Task: estimate the RPBE ΔSCF on r2SCAN+rVV10 geometries result for a surface Rh atom (bonded to 9 Rh, and to Cl of the adsorbate; level with the adsorbate-free surface's top heavy atom; one of 3 alike) beside the adsorbed product of the step AlCl3 → AlCl2* + Cl* on pristine rhodium (111) substrate (θ = 1.01 nm⁻²) (remark: its lab check passed, but had no case like this; the product may have lower forms).
Answer: Rh 3d5/2 core-level binding energy (CLBE, Fermi-level reference, aligned to one measured peak) 306.89 eV and Rh 3d5/2 binding energy shift relative to the substrate peak -0.33 eV